Calculated properties

| Crystal | Case | Theory | Remark | Result |
|---|---|---|---|---|
| O interstitial near the SiO2/4H-SiC(11-20) interface | 3.5 Å into the amorphous SiO2 from interface 1, bonded to 1 O + 1 Si at charge +1, bonded to 2 Si at charge -2 | HSE06 | one site in one model; the defect moves or rebonds away from this site; this method missed its lab check | isotropic O-17 hyperfine coupling constant of the atom with the largest spin density, charge state -1 -43.9 MHz |
| regular O atom (as a self-trapping site) near the interface of amorphous Al2O3 on amorphous InGa3Zn2O8 | 1.9 Å into the amorphous Al2O3 from interface 2, at a site bonded to 2 Al | HSE06 | one site in one model; this method missed its lab check | isotropic O-17 hyperfine coupling constant of the atom with the largest spin density, charge state +1 -64.4 MHz |